Calculated properties

With r2SCAN molecular dynamics, we obtain for the recoil ejection of Cl from the surface of GaN (0001) bearing three Cl atoms for each four Ga atoms of the top layer (PKA: Cl with 2 Cl–Ga bonds to the surface, depth from topmost atom: 0.24 Å, E_PKA = 4.682 eV, direction: outward normal, cell: 1.05 nm², temperature: 0 K, one trajectory) (remark: the fragment may still share charge with the slab where its flight was stopped) a kinetic energy of the Cl along the normal (at 10.36 fs) of 3.97 eV, a kinetic energy of the Cl along the normal (at 22.76 fs) of 2.86 eV, a kinetic energy of the Cl along the normal (at 37.51 fs) of 1.99 eV, a kinetic energy of the Cl along the normal (at 54.27 fs) of 1.41 eV, a kinetic energy of the Cl along the normal (at 71.11 fs) of 1.10 eV and a kinetic energy of the Cl along the normal (at 93.56 fs) of 0.89 eV.
With r2SCAN molecular dynamics, we obtain for the recoil ejection of Cl from the surface of Ge(100)-(2×1), with one Cl on each dimer atom (kick 25° from the outward normal at a random open azimuth to the Cl atom, which has 1 Cl-Ge bond to the surface and is outermost, 1.28 nm² cell at 0 K, one trajectory after a recoil of 4.607 eV) a kinetic energy of the Cl along the normal (at 12.36 fs) of 2.87 eV, a kinetic energy of the Cl along the normal (at 27.53 fs) of 1.66 eV, a kinetic energy of the Cl along the normal (at 46.31 fs) of 0.84 eV, a kinetic energy of the Cl along the normal (at 73.13 fs) of 0.45 eV and a kinetic energy of the Cl along the normal (at 108.07 fs) of 0.32 eV.